Simulation summary

The (11-20) facet of Cd3 Mg2 S4 Te1 in #160 (8.3-Å-thick slab) was studied in mBEEF, where its conduction band minimum below the vacuum level equals 3.91 eV.

The (1 1 0) facet of Hg1 In6 Te4 in #2 (4.0-Å-thick slab) was studied in hybrid DFT (HSE06), where its theoretical E_gap equals 0.89 eV.

The (110) surface of K2OsBr6 in C2/m (5.9 Å film) was studied in hybrid DFT (HSE06), where its max. atomic spin moment ms equals 1.490 μB.

Within DFT (r2SCAN), Fr5Cl2I3 in C2/m is found to have a ΔEf of -1.94 eV per atom.

Within hybrid DFT (HSE06), a neutral Se-on-Te antisite (site 1 of 3) in a sheet of InGa5Te3Se3 (36-atom cell) is found to have an IP of 5.84 eV.

Within DFT (PBEsol), the (110) surface of RuCo2Al in Fm-3m (8.2 Å film) is found to have a surface energy σ of 2.35 J/m².

A zirconium-on-gallium substitution in L12 Fe3Ga (on 1 of 8 sublattice sites) was studied in DFT (PBEsol), where its cell parameter a equals 3.620 Å, its average distance from the dopant site to its 12 nearest neighbors equals 2.642 Å and its lattice volume change on a per-atom basis equals 1.843 %.

Within PET-OMat-S (machine-learned potential), Zr6GaBi2 in P-62m is found to have a C44 of 55.15 GPa, a Hill-averaged Poisson ratio of 0.292, an isotropic aggregate VP of 4.446 km s⁻¹, a vt (polycrystal) of 2.411 km s⁻¹ and a Debye temperature (elastic) of 281.5 K.

The (1 1 0) facet of Gd2 O1 S2 in #14 (10.6-Å-thick slab) was studied in DFT (PBEsol), where its total magnetic moment per atom equals 2.80 μB/atom.

Al substituting for Mg in BaMgSiS4 in P21/m (1 in 4) was studied in DFT (r2SCAN), where its total spin magnetic moment of the cell equals 1 μB and its max. atomic spin moment ms equals 0.290 μB.

Al2 Au1 Pt1 in #14 was studied in DFT (r2SCAN), where its volume per atom equals 16.4 Å3/atom.

Within BEEF-vdW, the (10-10) facet of Hf5 In1 in #189 (14.1-Å-thick slab) is found to have a work function φ of 3.52 eV.